DFT results

| Crystal | Space group | System | Functional | Lowest zone-center optical phonon frequency (negative if imaginary) [cm-1] |
|---|---|---|---|---|
| LaThN<sub>2</sub>I | P2<sub>1</sub>/m | at 1 GPa | DFT (r2SCAN) | 39.94 |